| compound | symmetry | case | method | result |
|---|---|---|---|---|
| CsBaBiTeO₆ | F4̄3m | - | DFT (r2SCAN) | hydrogenic donor binding energy 3.1 meV; effective Bohr radius of a hydrogenic donor 54.7 Å; static dielectric constant for point-charge screening 42.7 |
| LuY₂CuO₆ | P2/c | - | DFT (r2SCAN) | atomic volume 13 A^3/atom |
| Ca₆Ge₈SbO₂₄ | C2 | - | DFT (r2SCAN) | magnetic moment 0.0 μ_B/atom |
| CaSn2N2 | R-3m | - | r²SCAN+rVV10 | volumetric mass density 5.56 g/cc; decomposition energy (negative if stable) 98 meV atom⁻¹; crystal binding energy relative to isolated atoms 4.21 eV atom⁻¹ |
| MgSi2B12 | Cmc21 | - | r²SCAN for the defects, against the other code's G0W0 band edges | Fermi-level limit for hole doping measured upward from the one-shot GW valence band top 1.00 eV; n-type Fermi-level limit below the G₀W₀ conduction band edge 1.06 eV |
| (100) GeSi₂O₆ surface | Pnma | against: GaAs | HSE06, as a correction to r²SCAN | IP (HSE06) 9.77 eV; EA (HSE06) 3.85 eV |
| Ni9RuCu2 | P-3m1 | - | DFT (r2SCAN) | formation energy from the elements 0.1 eV atom⁻¹ |
| K₄Ce₃O₇(O₂) | Cm | - | derived from HSE06, and from the study of self-trapping (r²SCAN, with the carrier's self-interaction removed), with any spin-orbit correction | calculated E_g (incl. any SOC shift) − STH level depth 1.09 eV |
| TlCu₁₆Ga₇B₈S₃₂ | P4̄ | - | r²SCANh | formation energy from the elements -0.6 eV atom⁻¹ |
| HgZn₅O₆ | P31m | - | r²SCAN+rVV10 | magnetic moment 0.0 μ_B/atom |
| Fe3Si | Pm-3m | (211) surface | DFT (r2SCAN) | γ_surf 2.3 J/m^2 |
| (112̄0) Al₁₄As₃P₁₁ surface | P3 | - | r²SCAN+rVV10 | γ_surf 1.0 J/m^2 |